Calculated properties

crystal, case, functional, remark, kinetic energy of the Si ejected from the back [eV], exit angle of the Si ejected from the back (from the normal) [degrees]
Si(100)-(2×1):H with one H per dimer Si atom, "one impact of a neutral 50 eV Ar atom, perpendicular impact 0.1 Å from the middle of the biggest gap between the top atoms, trajectory 1.91 Å from Si 1.2 Å under the top and 0.15 Å from Si 2.5 Å under the top, substrate T = 0 K", r2SCAN molecular dynamics, "not checked against measurements; the slab is thin for this impact; one trajectory, not a mean", 22.99, 10